DFT results

At the HSE06+D3(BJ) level, N on the Se site (N_{Se}) in 2H-niobium diselenide (site fraction 1/16) shows a substitution energy E_sub of 1.32 eV.
At the r2SCAN level, the (10-10) facet of barium gadolinium oxide BaGdO3 (space group R-3c) (3.6 Å thick) (remark: doubtful: the cells may differ in a second way, such as a distortion that only some of them made, so their differences needn't come from the stated change) shows an E_vac − E_CBM of 3.50 eV.
At the PET-OMAD-S (machine-learned potential) level, VGa2Al8 (space group P-1) shows a G_Hill of 34.15 GPa, an isotropic Young's modulus in the Voigt–Reuss–Hill (VRH) scheme of 90.34 GPa, an isotropic Poisson ratio (VRH) of 0.323, a longitudinal sound velocity vl (polycrystalline) of 5.776 km s⁻¹, an aggregate shear-wave velocity VS of 2.955 km s⁻¹ and a θD^el of 393.8 K.
According to WC, the (100) facet of SrRhBi intermetallic (space group P21/m) (10.9 Å thick) (remark: doubtful: it includes the strain energy of another functional's geometry) has a surface energy γ of 0.58 J m-2.
At the r2SCAN+D3(BJ) level, an ultrathin sheet of WReS3Se (space group Cm) (layer count 1) shows a cleavage energy of 0.48 J m-2.
According to PBEsol, the (001) facet of indium gallium aluminum oxide InGa2AlO6 (space group C2/c) (5.2 Å thick) has a surface energy γ of 1.17 J m-2.
According to TASK, a sheet of ZnSbI (space group Cmcm) (2 layers) has an ionization potential (IP) of 4.94 eV.
At the BEEF-vdW level, Pt substituting for Si in FeSi2 (space group P4/mmm) (12.5% Pt) (remark: doubtful: the average over energy may be far from the value at the Fermi level itself, and can even change the other way) shows a DOS near EF (about ±0.4 eV) of 0.559 states/eV per atom.